Calculated properties

## Si(110), with one H on each top Si atom, etch step Cl2(g) → Cl (on the site's neighbour Si) + Cl (on the site's own Si), with the surface's Si-Si parted (the first reaction of Cl2 near the Si-Si back bond of (*Si)(*SiH)2SiH), 1.25 nm² cell
r2SCAN+rVV10 results
change in outward dipole moment per cell from the initial surface to the transition state: -0.73 e Å
Hirshfeld charge on the reacting Si atom at the transition state: 0.09 e
change in outward dipole moment per cell from the initial surface to the adsorbed products: -0.21 e Å

## pristine GaAs(110), etch step *GaBr + HBr(g) → *GaBr-Br + H (on 1 As), where Br is shared with Ga (HBr splitting its H-Br bond; once the site has reacted with 1 HBr), 1.35 nm² supercell
r2SCAN+rVV10 results
change in outward dipole moment per cell from the initial surface to the adsorbed products: 0.03 e Å

## clean β-Si3N4(10-10) surface, etch step CCl4(g) → CCl3 (near the surface, with no covalent bond to it) + Cl (on 1 Si), with the surface's N-Si and N-Si parted (CCl4 breaking its C-Cl bond), 1.32 nm² supercell
r2SCAN+rVV10 results
remark: a lower product lies off this path
change in outward dipole moment per cell from the initial surface to the adsorbed products: 0.03 e Å

## clean bixbyite Y2O3(111) surface, etch step CH3F(g) → CH3 (on 1 O) + F (on 3 Y) (CH3F breaking its C-F bond), 1.94 nm² supercell
r2SCAN+rVV10 results
change in outward dipole moment per cell from the initial surface to the adsorbed products: 0.15 e Å

## slab of GaN(10-10) with one NH2 adsorbed at each top-layer Ga site and one H at each top-layer N site, etch step *Ga + *NH2 + HF(g) + HF(g) → *Ga-F + HF(g) + NH3(g) (HF turning NH2 into NH3, with a second HF as the proton's relay), 0.99 nm² supercell
r2SCAN+rVV10 results
change in supercell dipole along the outward surface normal, from the pre-reaction surface to the post-reaction surface free of gaseous products: -0.16 e Å

## monoclinic HfO2(001) bearing 7.6 bridging OH per nm² (hydroxylated), reaction O-H* + Zr(NMe2)4 → O-Zr(NMe2)3* + HNMe2 (first ligand exchange), 1.06 nm² surface cell
r2SCAN+rVV10 results
Δμ⊥ per cell after the step vs. the surface before it (positive outward, any gas product removed): 0.26 e Å

## Si0.5Ge0.5(100)-2×1 with one Cl saturating the dangling bond of each dimer atom, etch step (*Ge)2SiCl2 → the surface without it + SiCl2(g) (SiCl2 leaving; once the site has reacted with 1 HCl), at the Si that starts bonded to Cl at 2.05, Cl at 2.07, Ge at 2.40 and Ge at 2.41 Å, whose 2.41 Å bond breaks, whose 2.40 Å bond breaks, 1.22 nm² cell
r2SCAN+rVV10 results
remark: includes the strain of a crowded layer; one random arrangement of the alloy
change in supercell dipole along the outward surface normal, from the pre-reaction surface to the post-reaction surface free of gaseous products: 0.03 e Å

## bare Ge(111), with adatoms and rest atoms (2×2), etch step PF3(g) → F (on 1 Ge) + PF2 (on 1 Ge) (PF3 breaking its P-F bond), 1.66 nm² supercell
r2SCAN+rVV10 results
change in outward dipole moment per cell from the initial surface to the transition state: 0.01 e Å
Hirshfeld charge on the reacting P atom at the transition state: 0.39 e
Hirshfeld charge on the reacting F atom at the transition state: -0.15 e
change in outward dipole moment per cell from the initial surface to the adsorbed products: -0.18 e Å

## otherwise clean GaP(110), reaction H* + H* → H2(g) (recombinative desorption) at two bonded surface atoms (Ga-H and P-H), 1.25 nm² cell
r2SCAN+rVV10 results
change in outward dipole moment per cell from the initial surface to the transition state: -0.05 e Å
Δμ⊥ per cell after the step vs. the surface before it (positive outward, any gas product removed): -0.06 e Å

## α-cristobalite SiO2(101) surface with 4.9 single silanol groups/nm², reaction O-H* + Si2Cl6 + NH3 → O-Si(SiCl3)Cl2* + NH3·HCl (first ligand exchange; SiCl3 = trichlorosilyl), 1.63 nm² surface cell
r2SCAN+rVV10 results
remark: the saddle covers only part of the step
change in outward dipole moment per cell from the initial surface to the transition state: 0.06 e Å
Hirshfeld charge on the reacting O atom in the transition state: -0.32 e
Hirshfeld charge on the reacting H atom in the transition state: 0.09 e
Hirshfeld charge on the reacting Si atom in the transition state: 0.29 e
Hirshfeld charge on the reacting Cl atom in the transition state: -0.04 e

## pristine In0.5Ga0.5As(110), etch step COF2(g) → COF (on 1 As) + F (on 1 In) (COF2 breaking its C-F bond), 1.46 nm² supercell
r2SCAN+rVV10 results
remark: the alloy is an ordered stand-in; the saddle covers only a later part of the step
change in outward dipole moment per cell from the initial surface to the transition state: -0.18 e Å

## pristine Cu2O(111), etch step *Cu + *OH + HCl(g) → *Cu-Cl + H2O(g) (HCl turning OH into H2O; once the site has reacted with 1 HCl), 1.24 nm² supercell
r2SCAN+rVV10 results
remark: other bonds change too; the saddle covers only a later part of the step; the surface is metastable, as it has a lower form
change in outward dipole moment per cell from the initial surface to the transition state: 0.24 e Å